Compound	Space group	Functional	Remark	Result
SrPt3O4	Pm-3n	r²SCAN	-	Sr-site V$_{zz}$ 0.00 ×10²¹ V/m²; O-site V$_{zz}$ -15.6 ×10²¹ V/m²; oxygen electric field gradient (EFG) asymmetry parameter 0.00; absolute value of eQV_zz/h at the oxygen nucleus 9.66 MHz; highest O NQR frequency 2.90 MHz
Ag$_{4}$Al$_{9}$La$_{11}$	Cmmm, no. 65	r²SCAN	-	PDOS(E$_{F}$) of lanthanum 5d orbitals per eV per atom of La 0.73; PDOS(E$_{F}$) of lanthanum 4f orbitals per eV per atom of La 0.092; PDOS(E$_{F}$) of silver 4d orbitals per eV per atom of Ag 0.048; PDOS(E$_{F}$) of aluminum 3p orbitals per eV per atom of Al 0.33
AmO$_{6}$PdSr$_{2}$	P2$_{1}$/c, no. 14	r²SCAN	-	E$_{form}$ -2.37 eV/atom
Ge$_{4}$Ni$_{2}$Y$_{3}$	C2/m, no. 12	r²SCAN	-	ρ × λ (worst axis) 44.6 ×10⁻¹⁶ Ω m²
AlAu$_{2}$Pd$_{5}$	I4/mmm, no. 139	r²SCAN	-	closest Pd–Al contact distance 2.69 angstrom; shortest Pd–Pd distance 2.69 angstrom; shortest Au–Au distance 2.82 angstrom
AgF$_{4}$NaO$_{4}$V$_{2}$	P2/c, no. 13	r²SCAN	-	hydrostatic bulk modulus 58.5 GPa
Ag$_{3}$Ca$_{2}$Ga	Cm, no. 8	r²SCAN	-	volume per atom 22.5 Å^3/atom
Rb$_{2}$S$_{6}$U$_{2}$Zr	C2/m, no. 12	r²SCAN+rVV10	-	number of electrons in occupied 4p states per Rb atom 6.0; Rb 4p-band center vs. E$_{F}$ (occupied states) -12.33 eV; number of electrons in occupied 6d states per U atom 2.2; number of electrons in occupied 5f states per U atom 3.0; U 5f-band center vs. E$_{F}$ (occupied states) -0.78 eV; number of electrons in occupied 4d states per Zr atom 2.6
AmMnO$_{3}$	Pnma, no. 62	HSE06	-	calculated band-gap energy 1.69 eV
Er$_{2}$Na$_{3}$NdS$_{6}$	C2/m, no. 12	r²SCAN	4f levels left out	formation energy relative to the convex hull 6 meV atom⁻¹; density 4.47 g/cm³
CsPuTe$_{3}$Zn	Cmcm, no. 63	r²SCAN+rVV10	-	closest Zn–Te contact distance 2.64 angstrom; closest Pu–Te contact distance 3.12 angstrom; closest Cs–Te contact distance 3.80 angstrom
Br$_{4}$CsHgTl	P2$_{1}$/m, no. 11	r²SCAN+rVV10	-	effective mass of electrons 1.00 m_e